Computed values

LDA predicts that a (11-20) slab of Al₂PAs (P3m1, no. 156) (thickness t = 3.9 Å) has a conduction band minimum below the vacuum level of 4.0 eV. HSE06@PBE predicts that a (110) slab of 3C-SiC (F-43m, no. 216) (film thickness: 7.7 Å, termination: H) has a conduction band minimum below the vacuum level of 2.7 eV. r²SCAN gives a (110) slab of LaSO (Cmce, no. 64) (thickness t = 10.9 Å) a conduction band minimum below the vacuum level of 1.6 eV. r2SCAN+D4 predicts that the (11-20) surface of InGa2AsSb2 (P3m1) (4.4 Å film) has a conduction band minimum below the vacuum level of 3.8 eV.